DFT results

When orthorhombic IrSi (temperature: 1600) is calculated with PET-MAD, by classical dynamics, the mean α$_L$ (300–1600 K) from uMLIP molecular dynamics is 8.5 ×10⁻⁶ K⁻¹.
We ran PET-MAD, by classical dynamics on ZrAl$_4$C$_4$ (P$\bar{3}$m1) (temperature: 1600) and found that its mean α$_L$ (300–1600 K) from uMLIP molecular dynamics is 9.6 ×10⁻⁶ K⁻¹.
We ran PET-MAD, by classical dynamics on ZrSi2 (Cmcm) (temperature: 1600) and found that its mean α$_L$ (300–1600 K) from uMLIP molecular dynamics is 12.1 ×10⁻⁶ K⁻¹.
When farringtonite-type MgCo$_2$(PO$_4$)$_2$ (temperature: 1600) is calculated with PET-OMat, by classical dynamics, the mean α$_L$ (300–1600 K) from uMLIP molecular dynamics is 15.5 ×10⁻⁶ K⁻¹.
We ran PET-MAD, by classical dynamics on Ta$_3$GaC (Cmcm) (temperature: 1600) and found that its mean α$_L$ (300–1600 K) from uMLIP molecular dynamics is 7.7 ×10⁻⁶ K⁻¹.
We ran PET-MAD, by classical dynamics on Ni2B (I4/mcm) (temperature: 1600) and found that its mean α$_L$ (300–1600 K) from uMLIP molecular dynamics is 14.7 ×10⁻⁶ K⁻¹.
When TaRu$_7$ (P$\bar{6}$m2) (temperature: 1600) is calculated with PET-MAD, by classical dynamics, the mean α$_L$ (300–1600 K) from uMLIP molecular dynamics is 8.1 ×10⁻⁶ K⁻¹.
We ran PET-MAD, by classical dynamics on Zr$_4$MoC$_5$ (R$\bar{3}$m) (temperature: 1600) and found that its mean α$_L$ (300–1600 K) from uMLIP molecular dynamics is 7.8 ×10⁻⁶ K⁻¹.
We ran PET-MAD, by classical dynamics on Hf$_5$CN$_4$ (R$\bar{3}$m) (temperature: 1600) and found that its mean α$_L$ (300–1600 K) from uMLIP molecular dynamics is 8.4 ×10⁻⁶ K⁻¹.
When LaNi$_4$Si (Cmmm) (temperature: 1600) is calculated with PET-MAD, by classical dynamics, the mean α$_L$ (300–1600 K) from uMLIP molecular dynamics is 15.2 ×10⁻⁶ K⁻¹.
When Ba2SrB18 (P4/mmm) (temperature: 1600) is calculated with PET-MAD, by classical dynamics, the mean α$_L$ (300–1600 K) from uMLIP molecular dynamics is 6.8 ×10⁻⁶ K⁻¹.
When Nb$_{14}$S$_5$ (Pnma) (temperature: 1600) is calculated with PET-MAD, by classical dynamics, the mean α$_L$ (300–1600 K) from uMLIP molecular dynamics is 10.1 ×10⁻⁶ K⁻¹.